r2SCAN with a full core hole gives an O atom (neighbours Ga at 1.93 Å (which has 4 O), Zn at 1.95 Å (5 O), Ga at 1.97 Å (5 O)) in amorphous form of InGaZnO₄ (sample 4, generated by quenching, no defect introduced, smeared by 1 eV, energy axis anchored to the peak position measured for ZnO) (remark: not checked against measurements; a learned potential made the glass) an O K-edge XAS peak cross-section (1st of 4 peaks) of 1.06 Mb, a σ_peak (O K-edge, 2nd of 4 peaks) of 0.68 Mb, an O K-edge absorption cross section at the 3rd of 4 peaks of 0.65 Mb and an O K-edge NEXAFS peak height (absolute cross section, 4th of 4 peaks) of 0.51 Mb.